First-principles data

Cleavage along a (111) plane doped with Pt at Rh sites in Rh [Fm3̄m, #225] (4.0 Pt atoms/nm² (1 per 4 primitive surface cells), charge-neutral supercell, cleaved between atomic layers 2.19 Å apart) was studied in r2SCAN+rVV10 on r2SCAN geometries (remark: not checked against measurements; r2SCAN probably overstates the clean faces' magnetism), where its change in the work of rigid separation from the pure host value, per platinum atom equals -0.38 eV, its maximum traction under rigid separation (estimated at the r2SCAN peak-traction opening) equals 35.8 GPa and its relative change in peak traction compared with the pure crystal, estimated at the r2SCAN peak opening equals -3.4 %.